First-principles data

With MACE-MPA-0 (machine-learned potential), we obtain for Zr<sub>3</sub>Rh<sub>2</sub>PdAl<sub>3</sub>(10-10) (space group P-62m) (18.5 Å film) a specific surface energy of 1.76 J m⁻².